First-principles data

Formula & Case & Functional & Remark & Result \\
\hline
clean Mo(110) & MoCl5 adsorbed on a full inhibitor layer of 1,3-dimethylimidazol-2-ylidene (bound by IMe → C5H7N2* + ½ H2; 2.6 per nm²), supercell area of 1.54 nm² & transition-state theory on rev-vdW-DF2//r²SCAN+rVV10 & not checked against measurements; with estimated vibrations & Arrhenius E$_{des}$ for intact molecular desorption at 400 °C 2.63 eV; base-10 logarithm of the rate constant for desorption of the intact molecule in s⁻¹ at 250 °C -7.3; base-10 logarithm of the rate constant for desorption of the intact molecule in s⁻¹ at 400 °C -1.6; base-10 logarithm of the rate constant for desorption of the intact molecule in s⁻¹ at 550 °C 2.0 \\
clean Ru(0001) & (2,4-dimethylpentadienyl)(ethylcyclopentadienyl)ruthenium adsorbed on a full inhibitor layer of trimethoxy(propyl)silane (bound by Si(nPr)(OMe)3 → SiC6H15O3* + ½ H2; 1.9 per nm²), supercell area of 1.57 nm² & transition-state theory on optB88-vdW//r²SCAN+rVV10 & not checked against measurements; with estimated vibrations & Arrhenius E$_{des}$ for intact molecular desorption at 250 °C 0.80 eV; base-10 logarithm of the rate constant for desorption of the intact molecule in s⁻¹ at 150 °C 9.3; base-10 logarithm of the rate constant for desorption of the intact molecule in s⁻¹ at 250 °C 11.2; base-10 logarithm of the rate constant for desorption of the intact molecule in s⁻¹ at 350 °C 12.4 \\
hydroxylated m-ZrO$_{2}$(-111), bridging OH coverage 4.5 nm⁻² & MoO2Cl2 adsorbed on a full inhibitor layer of butanal (bound by butanal + H* → C4H9O*; 3.0 per nm²), less one molecule per cell,, supercell area of 1.33 nm² & transition-state theory on r²SCAN+rVV10 & not checked against measurements; with estimated vibrations & Arrhenius E$_{des}$ for intact molecular desorption at 400 °C 2.16 eV; lg(A/s⁻¹) for desorption of the undissociated molecule, T = 400 °C 18.7; base-10 logarithm of the rate constant for desorption of the intact molecule in s⁻¹ at 250 °C -2.1; base-10 logarithm of the rate constant for desorption of the intact molecule in s⁻¹ at 400 °C 2.5; base-10 logarithm of the rate constant for desorption of the intact molecule in s⁻¹ at 550 °C 5.5 \\
a-Si$_{3}$N$_{4}$ surface bearing 4.3 NH$_{2}$ groups and 4.3 NH groups per nm² & HfI4 adsorbed on a full inhibitor layer of acetic acid (bound by AcOH + NH2* → C2H3O2* + NH3; 4.3 per nm²), less one molecule per cell,, supercell area of 1.16 nm² & transition-state theory on HSE06-D3(BJ)//r²SCAN+rVV10 & not checked against measurements; one patch of a glass that a learned potential made; the slab has a lower form; with estimated vibrations & Arrhenius E$_{des}$ for intact molecular desorption at 250 °C 2.28 eV; base-10 logarithm of the rate constant for desorption of the intact molecule in s⁻¹ at 150 °C -8.5; base-10 logarithm of the rate constant for desorption of the intact molecule in s⁻¹ at 250 °C -3.3; base-10 logarithm of the rate constant for desorption of the intact molecule in s⁻¹ at 350 °C 0.2 \\
amorphous SiO$_{2}$ surface with an OH density of 4.1 nm⁻² & (cyclopentadienyl)tris(dimethylamido)hafnium adsorbed on a full inhibitor layer of 1,2,4-triazole (bound by triazole + OH* → C2H2N3* + H2O; 3.4 per nm²), less one molecule per cell,, supercell area of 1.45 nm² & transition-state theory on r²SCAN+rVV10 & not checked against measurements; one patch of a glass that a learned potential made; the slab has a lower form; with estimated vibrations & Arrhenius E$_{des}$ for intact molecular desorption at 250 °C 0.82 eV; lg(A/s⁻¹) for desorption of the undissociated molecule, T = 250 °C 19.1; base-10 logarithm of the rate constant for desorption of the intact molecule in s⁻¹ at 150 °C 9.4; base-10 logarithm of the rate constant for desorption of the intact molecule in s⁻¹ at 250 °C 11.3; base-10 logarithm of the rate constant for desorption of the intact molecule in s⁻¹ at 350 °C 12.5 \\
NH-terminated TiN(111) (a full NH monolayer on the sites of the next N layer) & HfCl4 adsorbed, supercell area of 0.93 nm² & transition-state theory on rev-vdW-DF2//r²SCAN+rVV10 & not checked against measurements & Arrhenius E$_{des}$ for intact molecular desorption at 250 °C 1.21 eV; base-10 logarithm of the rate constant for desorption of the intact molecule in s⁻¹ at 150 °C 3.3; base-10 logarithm of the rate constant for desorption of the intact molecule in s⁻¹ at 250 °C 6.1; base-10 logarithm of the rate constant for desorption of the intact molecule in s⁻¹ at 350 °C 8.0; base-10 logarithm of the rate constant for desorption of the intact molecule in s⁻¹ at 450 °C 9.3 \\
amorphous Al$_{2}$O$_{3}$ surface with an OH density of 7.2 nm⁻² & tetrakis(dimethylamido)hafnium adsorbed on a full inhibitor layer of bis(dimethylamino)dimethylsilane (bound by SiMe2(NMe2)2 + H* → SiC4H12N* + C2H7N; 1.8 per nm²), less one molecule per cell,, supercell area of 1.11 nm² & transition-state theory on optB88-vdW//r²SCAN+rVV10 & not checked against measurements; crowded by its periodic images; one patch of a glass that a learned potential made; the slab has a lower form; with estimated vibrations & Arrhenius E$_{des}$ for intact molecular desorption at 250 °C 1.59 eV; base-10 logarithm of the rate constant for desorption of the intact molecule in s⁻¹ at 150 °C 3.3; base-10 logarithm of the rate constant for desorption of the intact molecule in s⁻¹ at 250 °C 6.9; base-10 logarithm of the rate constant for desorption of the intact molecule in s⁻¹ at 350 °C 9.4 \\
amorphous HfO$_{2}$ surface with an OH density of 6.7 nm⁻² & methoxo(methyl)bis(methylcyclopentadienyl)hafnium adsorbed on a full inhibitor layer of acetic acid (bound by AcOH + OH* → C2H3O2* + H2O; 6.7 per nm²), less one molecule per cell,, supercell area of 1.19 nm² & transition-state theory on optB88-vdW//r²SCAN+rVV10 & not checked against measurements; one patch of a glass that a learned potential made; with estimated vibrations & Arrhenius E$_{des}$ for intact molecular desorption at 250 °C 0.93 eV; base-10 logarithm of the rate constant for desorption of the intact molecule in s⁻¹ at 150 °C 7.7; base-10 logarithm of the rate constant for desorption of the intact molecule in s⁻¹ at 250 °C 9.8; base-10 logarithm of the rate constant for desorption of the intact molecule in s⁻¹ at 350 °C 11.2 \\